DFT-HSE06 predicts that MoV2N [C2/m] has a DOS within ~0.2 eV of EF of 0.495 states/eV per atom and a mean carrier speed at the Fermi energy of 5.125 10⁵ m/s.
DFT-PBEsol predicts that VZrCN [P4/nmm] has a mass per unit volume of 6.608 g/cc, an average nearest-neighbor distance of 2.067 Å, an a-axis lattice constant of 3.087 Å, a c-axis lattice parameter of 8.870 Å and an average distance from the Zr site to its 6 nearest neighbors of 2.219 Å.